## tetragonal Fe8Co [I4/mmm, tetragonal], neutral Co-on-Fe antisite (CoFe) (next to 2 Co and 6 Fe), 27 atoms/cell
r2SCAN meta-GGA results
avg. 1NN radial relaxation around the defect (+ outward, − inward): -0.017 Å
maximum atomic displacement in the host lattice: 0.023 Å

## Sc4InGeC2 [P-6m2], neutral Sc-on-Ge antisite, 32-atom cell
r2SCAN meta-GGA results
avg. 1NN radial relaxation around the defect (+ outward, − inward): 0.077 Å
maximum atomic displacement in the host lattice: 0.252 Å

## cubic TiFeCoGa [F-43m, cubic], neutral Fe-on-Co antisite (FeCo), 32 atoms/cell
r2SCAN meta-GGA results
avg. 1NN radial relaxation around the defect (+ outward, − inward): -0.014 Å
maximum atomic displacement in the host lattice: 0.021 Å

## trigonal SnGe2SSe2 [P3m1, trigonal], neutral Sn-site vacancy (VSn) (next to 6 Se), 36 atoms/cell
r2SCAN meta-GGA results
avg. 1NN radial relaxation around the defect (+ outward, − inward): 0.026 Å
maximum atomic displacement in the host lattice: 0.215 Å

## tetragonal Ca2Pt4ZnSn3 [P-4m2, tetragonal], neutral Sn-site vacancy (VSn) (5-fold site), 30 atoms/cell
r2SCAN meta-GGA results
avg. 1NN radial relaxation around the defect (+ outward, − inward): -0.296 Å
maximum atomic displacement in the host lattice: 0.757 Å

## Mg4Y5Ag [P4/mmm], neutral Y vacancy (site 2 of 3), 40-atom cell
r2SCAN meta-GGA results
avg. 1NN radial relaxation around the defect (+ outward, − inward): -0.229 Å
maximum atomic displacement in the host lattice: 0.249 Å

## tetragonal Sr2Au7Zn [P-4m2, tetragonal], neutral Au-site vacancy (VAu) (site 4 of 5), 30 atoms/cell
r2SCAN meta-GGA results
avg. 1NN radial relaxation around the defect (+ outward, − inward): -0.222 Å
maximum atomic displacement in the host lattice: 0.700 Å

## rhombohedral FeCuBi2O6 [R3, rhombohedral], neutral Bi-site vacancy (VBi) (site 2 of 2), 40 atoms/cell
r2SCAN meta-GGA results
remark: not the ground state
avg. 1NN radial relaxation around the defect (+ outward, − inward): 0.166 Å
maximum atomic displacement in the host lattice: 0.272 Å

## tetragonal Sc2Pt3CuSi4 [P-4m2, tetragonal], neutral Pt-on-Sc antisite (PtSc), 40 atoms/cell
r2SCAN meta-GGA results
avg. 1NN radial relaxation around the defect (+ outward, − inward): -0.043 Å
maximum atomic displacement in the host lattice: 0.229 Å

## rhombohedral Au2CuIn2Sn [R3m, rhombohedral], neutral Cu-on-Au antisite (CuAu) (next to 1 Cu, 4 In and 3 Sn), 24 atoms/cell
DFT (PBEsol) results
avg. 1NN radial relaxation around the defect (+ outward, − inward): -0.106 Å
maximum atomic displacement in the host lattice: 0.194 Å

## rhombohedral RuNbO4 [R-3m, rhombohedral], neutral Nb-site vacancy (VNb), 24 atoms/cell
r2SCAN meta-GGA results
avg. 1NN radial relaxation around the defect (+ outward, − inward): 0.196 Å
maximum atomic displacement in the host lattice: 0.256 Å

## triclinic Ag7Cu [P-1, triclinic], neutral Ag-site vacancy (VAg) (site 4 of 4), 24 atoms/cell
r2SCAN meta-GGA results
avg. 1NN radial relaxation around the defect (+ outward, − inward): -0.036 Å
maximum atomic displacement in the host lattice: 0.117 Å

## monoclinic In2Ga4As5Sb [Pm, monoclinic], neutral As-site vacancy (VAs) (site 2 of 5), 48 atoms/cell
r2SCAN meta-GGA results
avg. 1NN radial relaxation around the defect (+ outward, − inward): -0.405 Å
maximum atomic displacement in the host lattice: 1.389 Å

## Fe3Co2Pt3Ni4 [Pm], neutral Ni vacancy (next to 3 Co, 4 Fe, 3 Ni and 2 Pt), 24-atom cell
DFT (PBEsol) results
avg. 1NN radial relaxation around the defect (+ outward, − inward): -0.016 Å
maximum atomic displacement in the host lattice: 0.046 Å

## trigonal Ta2Sn3S2Se8 [P3m1, trigonal], neutral Se-site vacancy (VSe) (site 6 of 8), 45 atoms/cell
r²SCAN+D3(BJ) results
avg. 1NN radial relaxation around the defect (+ outward, − inward): 0.006 Å
maximum atomic displacement in the host lattice: 0.640 Å

## tetragonal BaNbNiAs2 [I-4m2, tetragonal], neutral As-site vacancy (VAs), 25 atoms/cell
r2SCAN meta-GGA results
avg. 1NN radial relaxation around the defect (+ outward, − inward): -0.205 Å
maximum atomic displacement in the host lattice: 0.426 Å

## trigonal ordered CdS0.5Te0.5 [P3m1, trigonal], neutral Te-site vacancy (VTe) (site 2 of 3), 36 atoms/cell
HSE06 hybrid DFT results
avg. 1NN radial relaxation around the defect (+ outward, − inward): -0.311 Å
maximum atomic displacement in the host lattice: 0.728 Å

## monoclinic Na2Ti6O13 [C2/m, monoclinic], neutral Ti-on-Na antisite (TiNa), 42 atoms/cell
r2SCAN meta-GGA results
avg. 1NN radial relaxation around the defect (+ outward, − inward): -0.281 Å
maximum atomic displacement in the host lattice: 0.617 Å

## orthorhombic Mg2Ag5Cu [Pbam, orthorhombic], neutral Ag-on-Mg antisite (AgMg), 32 atoms/cell
r2SCAN meta-GGA results
avg. 1NN radial relaxation around the defect (+ outward, − inward): 0.003 Å
maximum atomic displacement in the host lattice: 0.025 Å

## PtAl4Si [R-3m], neutral Pt vacancy, 24-atom cell
r2SCAN meta-GGA results
avg. 1NN radial relaxation around the defect (+ outward, − inward): -0.163 Å
maximum atomic displacement in the host lattice: 0.756 Å

## trigonal ordered Hf0.6Zr0.4S0.2Se1.8 [P3m1, trigonal], neutral Zr-site vacancy (VZr) (site 2 of 2), 45 atoms/cell
r²SCAN+D3(BJ) results
avg. 1NN radial relaxation around the defect (+ outward, − inward): -0.134 Å
maximum atomic displacement in the host lattice: 0.142 Å

## orthorhombic TiMoNi2Al4 [Pmm2, orthorhombic], neutral Ni-site vacancy (VNi) (next to 6 Al, 4 Ni and 2 Ti), 32 atoms/cell
r2SCAN meta-GGA results
avg. 1NN radial relaxation around the defect (+ outward, − inward): -0.012 Å
maximum atomic displacement in the host lattice: 0.102 Å

## monoclinic Pd2AuAgSn4 [P2/m, monoclinic], neutral Pd-site vacancy (VPd) (next to 2 Ag and 6 Sn), 32 atoms/cell
r2SCAN meta-GGA results
avg. 1NN radial relaxation around the defect (+ outward, − inward): -0.085 Å
maximum atomic displacement in the host lattice: 0.109 Å

## tetragonal Ca2MnPd9 [P4/mmm, tetragonal], neutral Pd-site vacancy (VPd) (site 3 of 4), 24 atoms/cell
r2SCAN meta-GGA results
avg. 1NN radial relaxation around the defect (+ outward, − inward): 0.009 Å
maximum atomic displacement in the host lattice: 0.027 Å